Simulation summary

DFT-r2SCAN run on Heusler Co2ScSn finished: density = 7.78 g/cm³, energy above competing phases = -16 meV/atom, cohesive energy = 4.55 eV/atom, states at Fermi level = 0.26 per eV per atom